First-principles data

r²SCAN+U shifted to the HSE06 gap predicts that Ca2CoNb2O8 (#15) has a threshold energy for direct absorption of 1 per micrometer of 4.17 eV, a calculated absorption onset energy minus bandgap of 0.22 eV, a threshold energy for direct absorption of 10 per micrometer of 4.59 eV, a coefficient of direct absorption for 589 nm light of 0.00 per μm and a limiting efficiency of a 0.5-micrometre-thick solar cell based on the direct absorption spectrum of 0.0 %.

r²SCAN shifted to the HSE06 gap predicts that orthorhombic perchlorate of potash has a threshold energy for direct absorption of 1 per micrometer of 8.92 eV, a calculated absorption onset energy minus bandgap of 0.92 eV, a threshold energy for direct absorption of 10 per micrometer of 9.28 eV, a coefficient of direct absorption for 589 nm light of 0.00 per μm and a limiting efficiency of a 0.5-micrometre-thick solar cell based on the direct absorption spectrum of 0.0 %.

r²SCAN shifted to the HSE06 gap predicts that Li2CdP4O12 (Pnma) has a threshold energy for direct absorption of 1 per micrometer of 7.24 eV, a calculated absorption onset energy minus bandgap of 0.51 eV, a threshold energy for direct absorption of 10 per micrometer of 8.21 eV, a coefficient of direct absorption for 589 nm light of 0.00 per μm and a limiting efficiency of a 0.5-micrometre-thick solar cell based on the direct absorption spectrum of 0.0 %.

r²SCAN+U shifted to the HSE06 gap predicts that barium manganese carbonate (#148) has a threshold energy for direct absorption of 1 per micrometer of 5.48 eV, a calculated absorption onset energy minus bandgap of 0.33 eV, a threshold energy for direct absorption of 10 per micrometer of 6.02 eV, a coefficient of direct absorption for 589 nm light of 0.00 per μm and a limiting efficiency of a 0.5-micrometre-thick solar cell based on the direct absorption spectrum of 0.0 %.

r²SCAN+rVV10 shifted to the HSE06 gap predicts that K2ZnSnBr6 (#146) has a threshold energy for direct absorption of 1 per micrometer of 3.51 eV, a calculated absorption onset energy minus bandgap of 0.05 eV, a threshold energy for direct absorption of 10 per micrometer of 3.69 eV, a coefficient of direct absorption for 589 nm light of 0.00 per μm and a limiting efficiency of a 0.5-micrometre-thick solar cell based on the direct absorption spectrum of 1.2 %.

r²SCAN shifted to the HSE06 gap predicts that Ag2Al2GeO6 (C2/m) has a threshold energy for direct absorption of 1 per micrometer of 4.75 eV, a calculated absorption onset energy minus bandgap of 1.75 eV, a threshold energy for direct absorption of 10 per micrometer of 5.43 eV, a coefficient of direct absorption for 589 nm light of 0.00 per μm and a limiting efficiency of a 0.5-micrometre-thick solar cell based on the direct absorption spectrum of 0.1 %.

r²SCAN shifted to the HSE06 gap gives CsAlAs2O7 (#2) a threshold energy for direct absorption of 1 per micrometer of 5.96 eV, a calculated absorption onset energy minus bandgap of 0.53 eV, a threshold energy for direct absorption of 10 per micrometer of 6.62 eV, a coefficient of direct absorption for 589 nm light of 0.00 per μm and a limiting efficiency of a 0.5-micrometre-thick solar cell based on the direct absorption spectrum of 0.0 %.

r²SCAN+rVV10 shifted to the HSE06 gap predicts that KAlSe2 (#15) has a threshold energy for direct absorption of 1 per micrometer of 4.15 eV, a calculated absorption onset energy minus bandgap of 0.38 eV, a threshold energy for direct absorption of 10 per micrometer of 4.72 eV, a coefficient of direct absorption for 589 nm light of 0.00 per μm and a limiting efficiency of a 0.5-micrometre-thick solar cell based on the direct absorption spectrum of 0.0 %.

r²SCAN shifted to the HSE06 gap gives ScV3O9 (#15) a threshold energy for direct absorption of 1 per micrometer of 4.17 eV, a calculated absorption onset energy minus bandgap of 0.06 eV, a threshold energy for direct absorption of 10 per micrometer of 4.41 eV, a coefficient of direct absorption for 589 nm light of 0.00 per μm and a limiting efficiency of a 0.5-micrometre-thick solar cell based on the direct absorption spectrum of 0.0 %.

r²SCAN+rVV10 shifted to the HSE06 gap predicts that C10H12F2O2S (P21) has a threshold energy for direct absorption of 1 per micrometer of 4.89 eV, a calculated absorption onset energy minus bandgap of 0.31 eV, a threshold energy for direct absorption of 10 per micrometer of 5.07 eV, a coefficient of direct absorption for 589 nm light of 0.00 per μm and a limiting efficiency of a 0.5-micrometre-thick solar cell based on the direct absorption spectrum of 0.0 %.

r²SCAN shifted to the HSE06 gap gives KBaInF6 (#163) a threshold energy for direct absorption of 1 per micrometer of 7.63 eV, a calculated absorption onset energy minus bandgap of 0.14 eV, a threshold energy for direct absorption of 10 per micrometer of 8.31 eV, a coefficient of direct absorption for 589 nm light of 0.00 per μm and a limiting efficiency of a 0.5-micrometre-thick solar cell based on the direct absorption spectrum of 0.0 %.

r²SCAN+rVV10 shifted to the HSE06 gap gives Al2GeBr8 (C2/m) a threshold energy for direct absorption of 1 per micrometer of 4.40 eV, a calculated absorption onset energy minus bandgap of 0.16 eV, a threshold energy for direct absorption of 10 per micrometer of 4.43 eV, a coefficient of direct absorption for 589 nm light of 0.00 per μm and a limiting efficiency of a 0.5-micrometre-thick solar cell based on the direct absorption spectrum of 0.0 %.

r²SCAN+rVV10 shifted to the HSE06 gap predicts that magnesium telluride (#176) has a threshold energy for direct absorption of 1 per micrometer of 3.58 eV, a calculated absorption onset energy minus bandgap of 0.09 eV, a threshold energy for direct absorption of 10 per micrometer of 4.13 eV, a coefficient of direct absorption for 589 nm light of 0.00 per μm and a limiting efficiency of a 0.5-micrometre-thick solar cell based on the direct absorption spectrum of 1.0 %.

r²SCAN shifted to the HSE06 gap predicts that Li3Al2RhO6 (#12) has a threshold energy for direct absorption of 1 per micrometer of 4.65 eV, a calculated absorption onset energy minus bandgap of 0.21 eV, a threshold energy for direct absorption of 10 per micrometer of 4.85 eV, a coefficient of direct absorption for 589 nm light of 0.00 per μm and a limiting efficiency of a 0.5-micrometre-thick solar cell based on the direct absorption spectrum of 0.0 %.

r²SCAN+rVV10 shifted to the HSE06 gap gives CsYbI3 (#62) a threshold energy for direct absorption of 1 per micrometer of 3.54 eV, a calculated absorption onset energy minus bandgap of 0.03 eV, a threshold energy for direct absorption of 10 per micrometer of 3.77 eV, a coefficient of direct absorption for 589 nm light of 0.00 per μm and a limiting efficiency of a 0.5-micrometre-thick solar cell based on the direct absorption spectrum of 1.1 %.

r²SCAN+rVV10 shifted to the HSE06 gap gives In(NO3)3·5H2O (#15) a threshold energy for direct absorption of 1 per micrometer of 5.79 eV, a calculated absorption onset energy minus bandgap of 0.05 eV, a threshold energy for direct absorption of 10 per micrometer of 6.65 eV, a coefficient of direct absorption for 589 nm light of 0.00 per μm and a limiting efficiency of a 0.5-micrometre-thick solar cell based on the direct absorption spectrum of 0.0 %.

r²SCAN shifted to the HSE06 gap gives strontium orthogermanate (#11) a threshold energy for direct absorption of 1 per micrometer of 5.45 eV, a calculated absorption onset energy minus bandgap of 0.07 eV, a threshold energy for direct absorption of 10 per micrometer of 6.37 eV, a coefficient of direct absorption for 589 nm light of 0.00 per μm and a limiting efficiency of a 0.5-micrometre-thick solar cell based on the direct absorption spectrum of 0.0 %.

r²SCAN shifted to the HSE06 gap predicts that LaAl2CmO6 (#44) has a threshold energy for direct absorption of 1 per micrometer of 5.21 eV, a calculated absorption onset energy minus bandgap of 0.36 eV, a threshold energy for direct absorption of 10 per micrometer of 5.85 eV, a coefficient of direct absorption for 589 nm light of 0.00 per μm and a limiting efficiency of a 0.5-micrometre-thick solar cell based on the direct absorption spectrum of 0.0 %.

r²SCAN shifted to the HSE06 gap with spin–orbit coupling predicts that Bi14O16(SeO4)5 (#5) has a threshold energy for direct absorption of 1 per micrometer of 3.77 eV, a calculated absorption onset energy minus bandgap of 0.30 eV, a threshold energy for direct absorption of 10 per micrometer of 4.22 eV, a coefficient of direct absorption for 589 nm light of 0.00 per μm and a limiting efficiency of a 0.5-micrometre-thick solar cell based on the direct absorption spectrum of 0.5 %.

r²SCAN shifted to the HSE06 gap predicts that K3NpMo2O10 (#2) has a threshold energy for direct absorption of 1 per micrometer of 3.96 eV, a calculated absorption onset energy minus bandgap of 0.00 eV, a threshold energy for direct absorption of 10 per micrometer of 6.32 eV, a coefficient of direct absorption for 589 nm light of 0.00 per μm and a limiting efficiency of a 0.5-micrometre-thick solar cell based on the direct absorption spectrum of 0.0 %.

r²SCAN shifted to the HSE06 gap predicts that LiAgHfCl6 (#163) has a threshold energy for direct absorption of 1 per micrometer of 4.54 eV, a calculated absorption onset energy minus bandgap of 0.28 eV, a threshold energy for direct absorption of 10 per micrometer of 4.74 eV, a coefficient of direct absorption for 589 nm light of 0.00 per μm and a limiting efficiency of a 0.5-micrometre-thick solar cell based on the direct absorption spectrum of 0.0 %.

r²SCAN+U shifted to the HSE06 gap predicts that CsKMnF4 (#107) has a threshold energy for direct absorption of 1 per micrometer of 6.49 eV, a calculated absorption onset energy minus bandgap of 1.56 eV, a threshold energy for direct absorption of 10 per micrometer of 7.65 eV, a coefficient of direct absorption for 589 nm light of 0.00 per μm and a limiting efficiency of a 0.5-micrometre-thick solar cell based on the direct absorption spectrum of 0.0 %.

r²SCAN shifted to the HSE06 gap predicts that PbCu2(SeO3)3 (#2) has a threshold energy for direct absorption of 1 per micrometer of 3.58 eV, a calculated absorption onset energy minus bandgap of 0.22 eV, a threshold energy for direct absorption of 10 per micrometer of 3.75 eV, a coefficient of direct absorption for 589 nm light of 0.00 per μm and a limiting efficiency of a 0.5-micrometre-thick solar cell based on the direct absorption spectrum of 1.2 %.

r²SCAN shifted to the HSE06 gap gives ZnHfTeO6 (P-31c) a threshold energy for direct absorption of 1 per micrometer of 4.29 eV, a calculated absorption onset energy minus bandgap of 0.18 eV, a threshold energy for direct absorption of 10 per micrometer of 5.25 eV, a coefficient of direct absorption for 589 nm light of 0.00 per μm and a limiting efficiency of a 0.5-micrometre-thick solar cell based on the direct absorption spectrum of 0.0 %.

r²SCAN+rVV10 shifted to the HSE06 gap predicts that C5H12MgN2O9 (#2) has a threshold energy for direct absorption of 1 per micrometer of 3.83 eV, a calculated absorption onset energy minus bandgap of 0.03 eV, a threshold energy for direct absorption of 10 per micrometer of 3.90 eV, a coefficient of direct absorption for 589 nm light of 0.00 per μm and a limiting efficiency of a 0.5-micrometre-thick solar cell based on the direct absorption spectrum of 0.2 %.

r²SCAN+rVV10 shifted to the HSE06 gap predicts that C6H18CoHgN4S5Sb2 (P-1) has a threshold energy for direct absorption of 1 per micrometer of 2.79 eV, a calculated absorption onset energy minus bandgap of 0.00 eV, a threshold energy for direct absorption of 10 per micrometer of 3.04 eV, a coefficient of direct absorption for 589 nm light of 0.00 per μm and a limiting efficiency of a 0.5-micrometre-thick solar cell based on the direct absorption spectrum of 6.8 %.

r²SCAN+rVV10 shifted to the HSE06 gap predicts that C12H14Cl2N2OSZn (#2) has a threshold energy for direct absorption of 1 per micrometer of 3.91 eV, a calculated absorption onset energy minus bandgap of 0.05 eV, a threshold energy for direct absorption of 10 per micrometer of 4.12 eV, a coefficient of direct absorption for 589 nm light of 0.00 per μm and a limiting efficiency of a 0.5-micrometre-thick solar cell based on the direct absorption spectrum of 0.1 %.

r²SCAN+rVV10 shifted to the HSE06 gap predicts that CsBiCdCl6 (#149) has a threshold energy for direct absorption of 1 per micrometer of 5.11 eV, a calculated absorption onset energy minus bandgap of 0.05 eV, a threshold energy for direct absorption of 10 per micrometer of 5.18 eV, a coefficient of direct absorption for 589 nm light of 0.00 per μm and a limiting efficiency of a 0.5-micrometre-thick solar cell based on the direct absorption spectrum of 0.0 %.

r²SCAN shifted to the HSE06 gap gives Li3GaSiO5 (#33) a threshold energy for direct absorption of 1 per micrometer of 6.24 eV, a calculated absorption onset energy minus bandgap of 0.51 eV, a threshold energy for direct absorption of 10 per micrometer of 6.88 eV, a coefficient of direct absorption for 589 nm light of 0.00 per μm and a limiting efficiency of a 0.5-micrometre-thick solar cell based on the direct absorption spectrum of 0.0 %.

r²SCAN shifted to the HSE06 gap gives NaLi3V4O12 (#5) a threshold energy for direct absorption of 1 per micrometer of 4.74 eV, a calculated absorption onset energy minus bandgap of 0.09 eV, a threshold energy for direct absorption of 10 per micrometer of 4.84 eV, a coefficient of direct absorption for 589 nm light of 0.00 per μm and a limiting efficiency of a 0.5-micrometre-thick solar cell based on the direct absorption spectrum of 0.0 %.

r²SCAN shifted to the HSE06 gap predicts that Na3Ca4(PO4)3(TeO3) (P63) has a threshold energy for direct absorption of 1 per micrometer of 6.26 eV, a calculated absorption onset energy minus bandgap of 0.00 eV, a threshold energy for direct absorption of 10 per micrometer of 6.75 eV, a coefficient of direct absorption for 589 nm light of 0.00 per μm and a limiting efficiency of a 0.5-micrometre-thick solar cell based on the direct absorption spectrum of 0.0 %.

r²SCAN+U shifted to the HSE06 gap gives SrCrF5 (C2/c) a threshold energy for direct absorption of 1 per micrometer of 6.86 eV, a calculated absorption onset energy minus bandgap of 1.79 eV, a threshold energy for direct absorption of 10 per micrometer of 8.45 eV, a coefficient of direct absorption for 589 nm light of 0.00 per μm and a limiting efficiency of a 0.5-micrometre-thick solar cell based on the direct absorption spectrum of 0.0 %.